PbGeSe2 (P4/nmm) by PET-MAD-S 1.6 (machine-learned potential) -> heat of formation -0.38 eV per atom
SnGeSTe (R3m) by MACE-MPA-0 (machine-learned potential) -> heat of formation -0.24 eV per atom
WCuAl₂ (No. 123) by hybrid DFT (HSE06) (remark: doubtful: it includes the strain energy of another functional's geometry) -> heat of formation -0.03 eV per atom
Ti₂PtNiAl₂ (No. 187) by LAK (remark: doubtful: it includes the strain energy of another functional's geometry) -> heat of formation -0.70 eV per atom
TaNbInC (No. 187) by hybrid DFT (HSE06) -> heat of formation -0.55 eV per atom
In₃GaP₃Sb (No. 6) by PET-MAD-S 1.6 (machine-learned potential) -> heat of formation -0.29 eV per atom
NaBi2TaO6 (R3) by mBEEF (remark: doubtful: it includes the strain energy of another functional's geometry) -> heat of formation -2.03 eV per atom
HfSeH₂ (No. 160) by RPA@r2SCAN -> heat of formation -0.81 eV per atom